Q: What does HSE06 give for PaTiBr6 in C2/m?
A: The calculated least direct gap is 2.36 eV.

Task: estimate the r²SCAN result for ZrSn3F10 in Cmcm, orthorhombic.
Answer: electrons per atom (filled shells, Zr 4d) 1.5, band centre from the valence band top (filled shells, Zr 4d) -4.71 eV, electrons per atom (filled shells, Sn 5s) 1.8, band centre from the valence band top (filled shells, Sn 5s) -2.94 eV, electrons per atom (filled shells, Sn 5p) 0.7 and band centre from the valence band top (filled shells, Sn 5p) -3.75 eV

Q: What does r²SCAN give for La2Ni4PtSb3 in P-4m2, tetragonal?
A: The density is 9.17 g/cm³.

Q: What does r²SCAN give for Ca3IrAg in Fmmm, orthorhombic?
A: The volume is 25.5 Å³ per atom.

Task: estimate the r²SCAN result for ZnPt12O16 in Fm-3, cubic.
Answer: bulk modulus 235 GPa

Task: estimate the r2SCAN+rVV10 result for SnAs2 in Pa-3, cubic.
Answer: volume 23.8 Å³ per atom

Q: What does r²SCAN give for Ni4Rh3 in I4/mmm?
A: The states at the Fermi level is 0.99 per eV per atom.

Task: estimate the HSE06 result for KPdCmO3 in C2/m.
Answer: calculated band gap 2.28 eV